{"compound": "ordered Sn₀.₄₃₇₅Si₀.₀₆₂₅Ge₀.₅", "space_group": "Cm, monoclinic", "system": "neutral Ge vacancy (site 5 of 8), 48-atom simulation cell, with respect to the elemental phases", "method": "DFT (PBEsol)", "remark": "doubtful: a label or description may not fit the structure that was computed", "defect formation energy [eV]": 0.1}
{"compound": "IrCo", "space_group": "P-3m1", "system": "(10-11) surface, 8.8 Å film", "method": "DFT (r2SCAN)", "remark": "doubtful", "surface energy [J/m2]": 2.8}
{"compound": "ordered Mg₀.₅Cd₀.₅S₀.₅Se₀.₅(010) surface", "space_group": "Pm, monoclinic", "system": "t_film = 6.2 Å", "method": "DFT (PBEsol)", "surface energy [J/m2]": 0.5}
{"compound": "stibnite antimony trisulfide", "space_group": "Pnma, orthorhombic", "system": "Ni substitutional on Sb (5-fold site), site fraction 1/16", "method": "r2SCAN+rVV10", "lattice constant a [Å]": 11.49, "lattice constant b [Å]": 3.800, "lattice constant c [Å]": 11.21, "mean distance from the doped site to its 5 nearest neighbours [Å]": 2.307, "change in volume per atom [%]": -0.853}
{"compound": "HfZrTi2Se8", "system": "As substituting for Se (next to 2 Ti and 1 Zr) in a sheet, 1 in 32", "method": "hybrid DFT (HSE06)", "remark": "doubtful: a missing or small moment may come from starting with too little spin, or none", "calculated widest gap near the Fermi level [eV]": 0.526, "calculated gap between filled and empty levels [eV]": 0.000}
{"compound": "ordered AlP₀.₅As₀.₅(100) surface", "space_group": "Pca2₁, orthorhombic", "system": "t_film = 10.2 Å", "method": "DFT (LDA)", "remark": "doubtful: it includes the strain energy of another functional's geometry", "surface energy [J/m2]": 0.8}
{"compound": "Hg₂ZnSeTe₂(010) surface", "space_group": "Cm, monoclinic", "system": "t_film = 4.4 Å", "method": "DFT (PBEsol)", "surface energy [J/m2]": 0.2}
{"compound": "RuPt₈(110) surface", "space_group": "I4/mmm, tetragonal", "system": "t_film = 5.9 Å", "method": "r2SCAN+SOC", "remark": "doubtful: it includes the strain energy of another functional's geometry", "surface energy [J/m2]": 1.9}
{"compound": "TiV₃C₂P₂(112̄0) surface", "space_group": "P3m1, trigonal", "system": "t_film = 7.6 Å", "method": "DFT (PBEsol)", "surface energy [J/m2]": 2.9}
{"compound": "NbRhPtPd", "space_group": "I4̄m2, tetragonal", "system": "neutral Rh vacancy, 32-atom simulation cell, with respect to the elemental phases", "method": "AM05", "remark": "doubtful: it includes the strain energy of another functional's geometry", "defect formation energy [eV]": 2.5}
{"compound": "InBiO4", "space_group": "Cmmm", "method": "MACE-MPA-0 (machine-learned potential)", "shear modulus (Hill average) [GPa]": 55.51, "Young's modulus (Hill average) [GPa]": 145.2, "Poisson's ratio (Hill average)": 0.308, "longitudinal speed of sound in a polycrystal [km/s]": 5.117, "transverse speed of sound in a polycrystal [km/s]": 2.696, "elastic Debye temperature [K]": 371.9}
{"compound": "GeSi₂C₃", "space_group": "Cm, monoclinic", "system": "neutral Ge-on-C antisite (site 1 of 3), 54-atom simulation cell, with respect to the elemental phases", "method": "DFT (PBEsol)", "defect formation energy [eV]": 1.7}
{"compound": "ZrAuCu(112̄0) surface", "space_group": "P6̄m2, hexagonal", "system": "t_film = 13.4 Å", "method": "DFT (r2SCAN)", "mean distance to the nearest neighbour [Å]": 2.689, "distance between the film's outermost nuclei [Å]": 11.26, "shortest distance between two atoms [Å]": 2.557}
{"compound": "CoPt₃(100) surface", "space_group": "I4/mmm, tetragonal", "system": "t_film = 7.6 Å", "method": "DFT (PBEsol)", "surface energy [J/m2]": 2.4}
{"compound": "Ru₄IrNi₂", "space_group": "P3m1, trigonal", "method": "DFT (PBEsol)", "elastic constant C33 [GPa]": 555.6, "elastic constant C44 [GPa]": 112.1, "Poisson's ratio (Hill average)": 0.300}
{"compound": "Ga₂GeBi(110) surface", "space_group": "I4̄2d, tetragonal", "system": "t_film = 8.5 Å", "method": "HISS", "calculated band gap [eV]": 0.0}
{"compound": "BaRh₂Ge₂(101) surface", "space_group": "I4/mmm, tetragonal", "system": "t_film = 7.9 Å", "method": "BEEF-vdW", "remark": "doubtful: it includes the strain energy of another functional's geometry", "surface energy [J/m2]": 1.1}
{"compound": "MoNi2Si3", "space_group": "Pmc21", "system": "neutral Ni vacancy (next to 3 Mo, 2 Ni and 5 Si), 24-atom cell, from the pure elements", "method": "PET-OMat-S (machine-learned potential)", "defect formation energy [eV]": 1.9}
{"compound": "GaAl₂N₂P(112̄0) surface", "space_group": "P3m1, trigonal", "system": "t_film = 10.0 Å", "method": "DFT (r2SCAN)", "electron affinity [eV]": 4.0}
{"compound": "Ir₂Rh(100) surface", "space_group": "I4/mmm, tetragonal", "system": "t_film = 6.7 Å", "method": "EV93", "work function [eV]": 4.1}
{"compound": "Sc₅Cu₅O₁₃", "space_group": "P1, triclinic", "system": "Ag substitutional on Cu (site 5 of 5), site fraction 1/10", "method": "LDA+U", "remark": "doubtful: the cells may be in different spin or electronic states, so their differences needn't come from the stated change", "net spin moment of the cell [μB]": 2, "largest spin moment on one atom [μB]": 0.594}
{"compound": "ordered Ba₁.₅Sr₀.₅Zn₄AlSn₃", "space_group": "Fmm2, orthorhombic", "method": "r2SCAN+SOC", "remark": "doubtful", "density of states within about 0.4 eV of the Fermi level [states/eV per atom]": 0.237}
{"compound": "BaRhIrSn₂(100) surface", "space_group": "I4̄m2, tetragonal", "system": "t_film = 6.7 Å", "method": "DFT (LDA)", "remark": "doubtful", "density of states within about 0.2 eV of the Fermi level [states/eV per atom]": 0.535}
{"compound": "BiGaO₃", "space_group": "P2₁/c, monoclinic", "method": "HISS+SOC", "mean electron mass [m_e]": 1.22}